Computed values

[GGA-PBEsol] AgH3N3C3O3Cl [R3m, #160]: formation enthalpy = -0.7 eV per atom
[r2SCAN+SOC] RhW2C [P63/mmc, #194]: formation enthalpy = 0.0 eV per atom